Q: What does r2SCAN with spin–orbit coupling give for electrons in PbPdF4 (I4/mcm) (remark: The undoped crystal's own electrons and holes change the coefficient by 10 μV/K or more up to 10¹⁸ per cm³ at 900 K, and the second set's often at heavier doping and lower temperature too. Those values hang on the gap, and on giving electrons and holes the same relaxation time. r2SCAN usually makes a gap too narrow. HSE06 gives these bands a gap of 2.87 eV)?
A: The S at carrier concentration 1e+18 cm⁻³ and T = 900 K is -675 μV K⁻¹, the S at carrier concentration 1e+19 cm⁻³ and T = 900 K is -490 μV K⁻¹, the S at carrier concentration 1e+20 cm⁻³ and T = 900 K is -297 μV K⁻¹ and the S at carrier concentration 1e+21 cm⁻³ and T = 900 K is -135 μV K⁻¹.

Q: What does r2SCAN+rVV10 give for ordered ZrTe$_{0.5}$S$_{1.5}$ (C2/m)?
A: The root mean square displacement (RMSD) of S along the crystallographic a axis at 298 K is 0.104 angstrom, the root-mean-square displacement of sulfur atoms along b at 298 K is 0.087 angstrom and the u$_{rms}$ of S along c at 298 K is 0.092 angstrom.

Q: What does r2SCAN with spin–orbit coupling give for positive charge carriers (holes) in Au1 Sb1 Yb1 (P6$_{3}$mc) (remark: The undoped crystal's own electrons and holes change the coefficient by 10 μV/K or more up to 10²¹ per cm³ at 300 K, up to 10²¹ at 600 K and up to 10²¹ at 900 K, and the second set's often at heavier doping and lower temperature too. Those values, of which some even have their sign reversed, hang on the overlap, and on giving electrons and holes the same relaxation time. r2SCAN can close a real gap)?
A: The S at carrier concentration 1e+18 cm⁻³ and T = 300 K is -61 μV K⁻¹, the S at carrier concentration 1e+19 cm⁻³ and T = 300 K is -61 μV K⁻¹, the S at carrier concentration 1e+20 cm⁻³ and T = 300 K is -61 μV K⁻¹ and the S at carrier concentration 1e+21 cm⁻³ and T = 300 K is -46 μV K⁻¹.

Task: estimate the HSE06 with spin–orbit coupling result for negative charge carriers (e⁻) in C2 N2 S2 Sr1 (C2/c).
Answer: maximum S²σ/τ at 300 K 22 ×10¹⁰ W/(m K² s), maximum S²σ/τ at 600 K 32 ×10¹⁰ W/(m K² s) and maximum S²σ/τ at 900 K 40 ×10¹⁰ W/(m K² s)

Q: What does DFT-r2SCAN give for Rh1 Y3 Zn2 (Cmmm)?
A: The room-temperature resistivity is 41.0 micro-ohm cm.

Task: estimate the r2SCAN with spin–orbit coupling result for electrons in ThB2O5 (C2/c) (remark: The electrons are so heavy that they may hop rather than move in bands, which the calculation assumes).
Answer: maximum S²σ/τ at 300 K 4.5 ×10¹⁰ W/(m K² s), maximum S²σ/τ at 600 K 4.1 ×10¹⁰ W/(m K² s) and maximum S²σ/τ at 900 K 3.6 ×10¹⁰ W/(m K² s)

Task: estimate the r2SCAN+U result for Ba3Mo2O8 (C2).
Answer: upper limit of the phonon spectrum 836 cm⁻¹, maximum ω$_{LO}$(Γ) 836 cm⁻¹, mean vibrational frequency 286 cm⁻¹, Debye temperature from the first moment of the phonon density of states 549 K, largest gap in the vibrational density of states (VDOS) 277 cm⁻¹ and ZPVE 53.2 meV atom⁻¹

Task: estimate the DFT-r2SCAN result for Al1 O4 Sb1 (I4$_{1}$md).
Answer: Al root mean square displacement (1D RMSD) at 298 K 0.058 angstrom, Sb root mean square displacement (1D RMSD) at 298 K 0.047 angstrom and O root mean square displacement (1D RMSD) at 298 K 0.065 angstrom